1. hexagonal Pd5AuIn3 in P63/mcm, neutral Au vacancy, 36-atom host supercell: HSE06 density of states within about 0.4 eV of the Fermi level 0.286 states/eV per atom
2. NbMo4SSe9, neutral Nb on the Mo site (next to 6 Se) in a sheet, 30-atom host supercell: r2SCAN+SOC density of states within about 0.4 eV of the Fermi level 0.444 states/eV per atom
3. hexagonal UCr6P4 in P-6m2, neutral Cr on the P site (9-fold site), 33-atom host supercell: rVV10 density of states within about 0.4 eV of the Fermi level 1.158 states/eV per atom
4. YCu3O4 in Pm-3n, neutral Y vacancy, 32-atom cell: AM05+U density of states within about 0.4 eV of the Fermi level 0.421 states/eV per atom
5. RuRh2Co2Al5 in Cm, Cd substituting for Al (next to 6 Al, 3 Co, 4 Rh and 1 Ru), 1 in 15: HSE06 density of states within about 0.4 eV of the Fermi level 0.162 states/eV per atom
6. tetragonal Hf6Ga2N in P4/mmm: PBEsol density of states within about 0.4 eV of the Fermi level 0.789 states/eV per atom
7. MnRu2RhGa2 in C2/m: PBEsol (remark: not the ground state) density of states within about 0.4 eV of the Fermi level 0.560 states/eV per atom, spin polarisation near the Fermi level 32.51 %, largest spin moment on one atom 2.897 μB, energy of mixing from MnRh3Ga2 and MnRu3Ga2 in the Cmmm structure -5.413 meV/atom
8. Co2NiCu3 in P3m1: HSE06 density of states within about 0.4 eV of the Fermi level 0.359 states/eV per atom, spin polarisation near the Fermi level -37.86 %, largest spin moment on one atom 2.169 μB
9. orthorhombic Y2PtZn3 in Pmm2, Al-on-Zn substitution (next to 2 Pt and 1 Zn), 1/24 substitution: PBEsol density of states within about 0.4 eV of the Fermi level 0.639 states/eV per atom
10. orthorhombic ZrNb3Ta2Au4 in Amm2: PBEsol density of states within about 0.4 eV of the Fermi level 0.683 states/eV per atom, shear modulus (Hill average) 68.11 GPa, Young's modulus (Hill average) 182.5 GPa, highest zone-centre vibration of the computed cell 209.4 cm⁻¹, energy of mixing from Nb2TaAu2 and Zr2TaAu2 in the I4/mmm structure -1.752 meV/atom, Poisson's ratio (Hill average) 0.339
11. Y3Ru2Al9 in Immm, neutral Y vacancy (17-fold site), 42-atom cell: r²SCAN density of states within about 0.4 eV of the Fermi level 0.443 states/eV per atom
12. orthorhombic Hf4Ir3Cu in Pmm2: optB88-vdW density of states within about 0.4 eV of the Fermi level 0.627 states/eV per atom